Computed values

BiVSe4 (space group Cm), at 2 GPa by LDA -> net magnetization 0.00 μ_B/atom
Au10CdSn (space group C2), +1.5% biaxial strain in the (001) plane by PBEsol -> length of lattice vector a 10.15 Å, b 5.222 Å, unit cell dimension c 8.546 Å, D_calc 16.92 g/cm^3, mean nearest-neighbour distance 2.832 Å, shortest bond length from Cd to its first coordination sphere 2.825 Å
wurtzite Si0.5Ge0.5 (space group P6_3mc, No. 186), +3% biaxial strain in the (0001) plane by GFN1-xTB (tight binding) (remark: doubtful) -> average electron effective mass 0.28 mₑ
rhombohedral BiFeO3 (space group R3c, No. 161), +1% biaxial strain in the (0001) plane by PBE -> maximum spin magnetic moment on a single atom 3.711 μ_B, total energy per atom referenced to zero strain 2.066 meV/atom, ⟨σ∥⟩ (tension positive) 2.756 GPa; vs measured: unstrained BiFeO3 (R3c): ordered moment = 3.8 μB (for Fe, approximate)
Ga3AlO6 (space group R3) by PBEsol -> ΔEf -2.21 eV/atom
MgSnO3 (space group R32, No. 155) by PBEsol -> computed minimum direct band gap 2.195 eV
Na2CoGaO4 (space group P-3m1, No. 164) by LDA -> orientationally averaged effective hole mass (harmonic average) 7.003 mₑ
MoTe2, sheet by HSE06@PBE -> E_vac − E_CBM 3.29 eV